Calculated properties

| formula | case | functional | Y-H distance (center to ligand) [Å] | Y-C distance (center to ligand) [Å] | C-Y-C angle [degrees] | C-Y-H angle [degrees] |
|---|---|---|---|---|---|---|
| gaseous YHEt2 | name: diethylhydridoyttrium | ωB97X-D3(BJ) | 2.024 | 2.316 | 117 | 119 |